Computed values

When LaYO3 (C2/m) is calculated with DFT-PBEsol, the La–neighbour distance averaged over the 7 closest atoms is 2.467 Å and the Y–neighbour distance averaged over the 7 closest atoms is 2.415 Å.
We ran DFT-r2SCAN on LaY3PtCu3 (Pmm2) and found that its La–neighbour distance averaged over the 7 closest atoms is 3.037 Å.